Calculated properties

We ran PBE on ordered Hf$_{0.75}$Ti$_{0.25}$Te$_{2}$ [P2/m] (remark: doubtful: the average over energy may be far from the value at the Fermi level itself, and can even change the other way) and found that its density of states within about 0.4 eV of the Fermi level is 0.338 states/eV per atom.
When Al substituting for Ni in PdNi [R-3m] (6.25% Al) is calculated with LDA, the density of states within about 0.4 eV of the Fermi level is 1.418 states/eV per atom, the spin polarisation near the Fermi level is -49.99 % and the largest spin moment on one atom is 0.749 μB.
We ran PBE on AgAl$_{3}$ [C2/m] and found that its density of states within about 0.4 eV of the Fermi level is 0.338 states/eV per atom.
When a Sb dopant on a Se site (SbSe) (site 3 of 4) in Se$_{8}$Sn$_{3}$Ti [C2/m] (Sb doping level: 12.5%) is calculated with PBE+D3(BJ), the density of states within about 0.4 eV of the Fermi level is 0.306 states/eV per atom.
When Cl substituting for S in Bi4SeS [P-3m1] (1 in 6) is calculated with PBE+D3(BJ), the density of states within about 0.4 eV of the Fermi level is 0.376 states/eV per atom.
When a neutral Pb-on-Te antisite (PbTe) in CdPbTe$_{2}$ [R$\bar{3}$m] (supercell of 28 atoms) is calculated with revTPSS, the density of states within about 0.4 eV of the Fermi level is 0.251 states/eV per atom.
We ran LDA on GeNiPd [P4/nmm] and found that its density of states within about 0.4 eV of the Fermi level is 0.230 states/eV per atom.
When As substituting for Si in Ru2GeSi [P4/mmm] (25% As) is calculated with PBEsol, the density of states within about 0.4 eV of the Fermi level is 0.250 states/eV per atom.
When L12 AgPt3 [Pm-3m] is calculated with revPBE, the density of states within about 0.4 eV of the Fermi level is 0.938 states/eV per atom and the energy of mixing from Ag and Pt in the Fm-3m structure is 31.66 meV/atom.
We ran RPBE on a neutral vacancy on the In sublattice (VIn) (11-fold site) in BiIn$_{2}$ [P6$_{3}$/mmc] (supercell of 36 atoms) and found that its density of states within about 0.4 eV of the Fermi level is 0.451 states/eV per atom.
When a Cl dopant on a S site (ClS) (next to 2 Ta and 1 W) in MoS$_{8}$TaW$_{2}$ [Pmm2] (substituted fraction x = 1/16) is calculated with GFN1-xTB (tight binding), the density of states within about 0.4 eV of the Fermi level is 0.190 states/eV per atom.
When TaW [Cmmm] is calculated with PBEsol, the density of states within about 0.4 eV of the Fermi level is 0.730 states/eV per atom.
We ran PBE on a P dopant on a C site (PC) (site 2 of 2) in C$_{3}$Hf$_{4}$N [R$\bar{3}$m] (substituted fraction x = 1/12) and found that its density of states within about 0.4 eV of the Fermi level is 0.182 states/eV per atom.
We ran PBEsol+SOC on a W dopant on a Hf site (WHf) in GaHf$_{2}$Sb$_{3}$ [P$\bar{4}$m2] (W doping level: 25%) and found that its density of states within about 0.4 eV of the Fermi level is 0.371 states/eV per atom.
We ran LDA on AuAg2 [Cm] and found that its density of states within about 0.4 eV of the Fermi level is 0.252 states/eV per atom.
We ran RPBE on PdPtSi$_{2}$ [Pmn2$_{1}$] and found that its density of states within about 0.4 eV of the Fermi level is 0.253 states/eV per atom.